Computed values

Nb2(PO4)3 (C2/c) by r2SCAN (remark: metallic, and in good metals electrons carry most of the heat) → bulk over shear modulus 2.45, longitudinal sound speed 6.40 km/s, transverse sound speed 3.29 km/s, mean sound speed 3.68 km/s, Debye temperature 450 K, minimum lattice thermal conductivity 1.2 W/(m K)
tetragonal VPt₉Al₂ (No. 123) by r2SCAN (remark: metallic, and in good metals electrons carry most of the heat) → bulk over shear modulus 2.50, longitudinal sound speed 4.69 km/s, transverse sound speed 2.39 km/s, mean sound speed 2.68 km/s, Debye temperature 326 K, minimum lattice thermal conductivity 0.88 W/(m K)
MgPdO3 (R3c) by r2SCAN → bulk over shear modulus 1.93, longitudinal sound speed 7.42 km/s, transverse sound speed 4.11 km/s, mean sound speed 4.57 km/s, Debye temperature 625 K, minimum lattice thermal conductivity 1.8 W/(m K)
orthorhombic Ca₂PtCu₂ (No. 71) by r2SCAN (remark: metallic, and in good metals electrons carry most of the heat) → bulk over shear modulus 2.90, longitudinal sound speed 3.92 km/s, transverse sound speed 1.90 km/s, mean sound speed 2.14 km/s, Debye temperature 236 K, minimum lattice thermal conductivity 0.59 W/(m K)
NiNb3Se6 (P6322) by r2SCAN (remark: metallic, and in good metals electrons carry most of the heat) → bulk over shear modulus 1.41, longitudinal sound speed 4.66 km/s, transverse sound speed 2.81 km/s, mean sound speed 3.11 km/s, Debye temperature 341 K, minimum lattice thermal conductivity 0.78 W/(m K)
Ag2OF3 (P-1) by r²SCAN+rVV10 → bulk over shear modulus 3.09, longitudinal sound speed 3.62 km/s, transverse sound speed 1.72 km/s, mean sound speed 1.94 km/s, Debye temperature 241 K, minimum lattice thermal conductivity 0.68 W/(m K)
MnCoNi4 (Pmmm) by r2SCAN (remark: metallic, and in good metals electrons carry most of the heat) → bulk over shear modulus 2.09, longitudinal sound speed 5.97 km/s, transverse sound speed 3.23 km/s, mean sound speed 3.60 km/s, Debye temperature 481 K, minimum lattice thermal conductivity 1.4 W/(m K)
Zn3MnS4 (P3m1) by r2SCAN → bulk over shear modulus 2.47, longitudinal sound speed 5.35 km/s, transverse sound speed 2.74 km/s, mean sound speed 3.07 km/s, Debye temperature 337 K, minimum lattice thermal conductivity 0.82 W/(m K)
ScPt5Al2 (I4/mmm) by r2SCAN (remark: metallic, and in good metals electrons carry most of the heat) → bulk over shear modulus 2.37, longitudinal sound speed 4.71 km/s, transverse sound speed 2.45 km/s, mean sound speed 2.74 km/s, Debye temperature 331 K, minimum lattice thermal conductivity 0.88 W/(m K)
ZrNbC2 (P4/mmm) by r2SCAN (remark: metallic, and in good metals electrons carry most of the heat) → bulk over shear modulus 1.37, longitudinal sound speed 8.63 km/s, transverse sound speed 5.25 km/s, mean sound speed 5.80 km/s, Debye temperature 752 K, minimum lattice thermal conductivity 2.0 W/(m K)
orthorhombic Eu(SeO₃)Cl (No. 62) by r2SCAN → bulk over shear modulus 2.36, longitudinal sound speed 3.67 km/s, transverse sound speed 1.91 km/s, mean sound speed 2.14 km/s, Debye temperature 237 K, minimum lattice thermal conductivity 0.58 W/(m K)
orthorhombic Y₂ScSe₃ (No. 71) by r2SCAN (remark: metallic, and in good metals electrons carry most of the heat) → bulk over shear modulus 2.19, longitudinal sound speed 4.94 km/s, transverse sound speed 2.63 km/s, mean sound speed 2.94 km/s, Debye temperature 309 K, minimum lattice thermal conductivity 0.71 W/(m K)
tetragonal Y₂Rh₅As₂ (No. 123) by r2SCAN (remark: metallic, and in good metals electrons carry most of the heat) → bulk over shear modulus 2.27, longitudinal sound speed 5.10 km/s, transverse sound speed 2.69 km/s, mean sound speed 3.00 km/s, Debye temperature 347 K, minimum lattice thermal conductivity 0.88 W/(m K)
orthorhombic TmPdZn (No. 62) by r2SCAN (remark: metallic, and in good metals electrons carry most of the heat) → bulk over shear modulus 3.81, longitudinal sound speed 3.72 km/s, transverse sound speed 1.64 km/s, mean sound speed 1.85 km/s, Debye temperature 208 K, minimum lattice thermal conductivity 0.55 W/(m K)
triclinic ZnVF₆ (No. 2) by r²SCAN+U → bulk over shear modulus 1.04, longitudinal sound speed 4.00 km/s, transverse sound speed 2.60 km/s, mean sound speed 2.85 km/s, Debye temperature 368 K, minimum lattice thermal conductivity 0.96 W/(m K)
triclinic Ag₂W₂O₇ (silver pyrotungstate) (No. 2) by r2SCAN → bulk over shear modulus 2.69, longitudinal sound speed 3.57 km/s, transverse sound speed 1.78 km/s, mean sound speed 2.00 km/s, Debye temperature 249 K, minimum lattice thermal conductivity 0.69 W/(m K)
tetragonal Pd₅GaP (No. 123) by r2SCAN (remark: metallic, and in good metals electrons carry most of the heat) → bulk over shear modulus 2.67, longitudinal sound speed 5.16 km/s, transverse sound speed 2.58 km/s, mean sound speed 2.90 km/s, Debye temperature 352 K, minimum lattice thermal conductivity 0.96 W/(m K)
monoclinic SrSn₂I₆ (No. 12) by r²SCAN+rVV10 → bulk over shear modulus 2.13, longitudinal sound speed 2.19 km/s, transverse sound speed 1.18 km/s, mean sound speed 1.31 km/s, Debye temperature 112 K, minimum lattice thermal conductivity 0.21 W/(m K)
monoclinic Zr₃Fe₂Si₄ (No. 12) by r2SCAN (remark: metallic, and in good metals electrons carry most of the heat) → bulk over shear modulus 1.55, longitudinal sound speed 6.80 km/s, transverse sound speed 4.01 km/s, mean sound speed 4.44 km/s, Debye temperature 529 K, minimum lattice thermal conductivity 1.3 W/(m K)
orthorhombic YNi₂B₆ (No. 71) by r2SCAN (remark: metallic, and in good metals electrons carry most of the heat) → bulk over shear modulus 1.80, longitudinal sound speed 8.36 km/s, transverse sound speed 4.72 km/s, mean sound speed 5.25 km/s, Debye temperature 753 K, minimum lattice thermal conductivity 2.3 W/(m K)
triclinic C₁₄H₁₂Cl₆Si₂ (No. 2) by r²SCAN+rVV10 → bulk over shear modulus 2.21, longitudinal sound speed 3.13 km/s, transverse sound speed 1.66 km/s, mean sound speed 1.86 km/s, Debye temperature 235 K, minimum lattice thermal conductivity 0.65 W/(m K)
Ru2AuZn9 (P4/mmm) by r2SCAN (remark: metallic, and in good metals electrons carry most of the heat) → bulk over shear modulus 2.94, longitudinal sound speed 4.53 km/s, transverse sound speed 2.19 km/s, mean sound speed 2.46 km/s, Debye temperature 305 K, minimum lattice thermal conductivity 0.86 W/(m K)
hexagonal Sr₅Si₇ (No. 189) by r2SCAN (remark: metallic, and in good metals electrons carry most of the heat) → bulk over shear modulus 1.72, longitudinal sound speed 5.24 km/s, transverse sound speed 3.00 km/s, mean sound speed 3.33 km/s, Debye temperature 337 K, minimum lattice thermal conductivity 0.72 W/(m K)
KN5 (Pnma) by r2SCAN → bulk over shear modulus 2.39, longitudinal sound speed 3.79 km/s, transverse sound speed 1.97 km/s, mean sound speed 2.20 km/s, Debye temperature 264 K, minimum lattice thermal conductivity 0.70 W/(m K)